Calculated properties

ωB97M-V with measured sublimation enthalpies run on reaction Co(tmeda)Cl2(g) → Co(s) + CH3N(CH3)CHCHN(CH3)CH3(g) + Cl2(g) + H2(g), tmeda: tetramethylethylenediamine (remark: this method missed its lab check) finished: reaction enthalpy at 298 K = 4.30 eV
ωB97M(2) with measured sublimation enthalpies run on reaction Mo(CH2CHCH2)Cp(CO)2(g) + 1/5 NH3(g) → Mo(s) + 13/5 CH2CCH2(g) + 1/5 HCN(g) + 2 CO(g) (remark: the same calculation in ωB97M-V missed its lab check) finished: reaction enthalpy at 298 K = 5.08 eV
ωB97M-V with measured sublimation enthalpies and rev-vdW-DF2's formation energy of the solid run on the reaction 2 Ni(PF3)4(g) + 3 Al(CH3)3(g) → Ni2Al3(s) + 8 PF3(g) + 9/2 C2H6(g) (remark: this method missed its lab check) finished: reaction enthalpy at 298 K = -2.94 eV
ωB97M(2) with measured sublimation enthalpies run on reaction Ni(iPr-dad)2(g) + 25/2 O2(g) → Ni(s) + 12 CO2(g) + 4 HCN(g) + 13 H2(g) + H2O(g), iPr-dad: 1,4-diisopropyl-1,4-diazabutadiene (remark: the same calculation in ωB97M-V missed its lab check) finished: reaction enthalpy at 298 K = -44.72 eV
ωB97M-V with measured sublimation enthalpies run on reaction Ru(chd)(CO)3(g) + 1/2 O2(g) → Ru(s) + C6H6(g) + 3 CO(g) + H2O(g), chd: 1,3-cyclohexadiene (remark: this method missed its lab check) finished: reaction enthalpy at 298 K = -1.45 eV
ωB97M(2) with measured sublimation enthalpies run on reaction WOCl4(g) + 2 Zn(C2H5)2(g) → W(s) + 2 ZnCl2(g) + 3/2 C2H4(g) + 2 C2H6(g) + CO(g) + H2(g) (remark: the same calculation in ωB97M-V missed its lab check) finished: reaction enthalpy at 298 K = -1.06 eV
ωB97M(2) with measured sublimation enthalpies run on reaction Cu(hfac)(vtms)(g) + 11/2 H2O2(g) → Cu(s) + vtms(g) + 5 CO2(g) + 3 H2O(g) + 6 HF(g), hfac: hexafluoroacetylacetonate, vtms: vinyltrimethylsilane, SiC5H12 (remark: the same calculation in ωB97M-V missed its lab check) finished: reaction enthalpy at 298 K = -20.15 eV
CCSD(T) with measured sublimation enthalpies run on reaction Ir(hfac)(CO)2(g) + 1/4 CH3OH(g) → Ir(s) + Hhfac(g) + 9/4 CO(g), Hhfac: hexafluoroacetylacetone (enol), hfac: hexafluoroacetylacetonate finished: reaction enthalpy at 298 K = 1.04 eV
ωB97M-V with measured sublimation enthalpies and rev-vdW-DF2's formation energy of the solid run on the reaction MoF6(g) + 7 Si2Cl6(g) → MoSi2(s) + 21/2 SiCl4(g) + 3/2 SiF4(g) (remark: this method missed its lab check) finished: reaction enthalpy at 298 K = -11.29 eV